When an Au_Cd center (site 4 of 4) in Cd₄S₃Se (space group P3m1) (6.25% Au substitution) is calculated with DFT (PBEsol), the a-axis length is 4.141 Å, the unit-cell parameter c is 13.60 Å and the change in average atomic volume is -0.712 %.
When Hg₅Se₂Te₃ (space group Imm2) is calculated with DFT (PBE), the a-axis length is 4.601 Å, the b-axis lattice constant is 22.98 Å and the unit-cell parameter c is 6.473 Å.